Simulation summary

Calculations on an O atom (bonded to 2 In, 1 Ga and 1 Zn at 1.85 to 2.35 Å) in amorphous In-Ga-Zn oxide (In:Ga:Zn = 2:2:1) (defect-free, quenched sample 3) with LAK on r2SCAN geometries (remark: such values missed their lab check; a learned potential made the glass) yield a C_Q (e²qQ/h) of ¹⁷O of -1.75 MHz.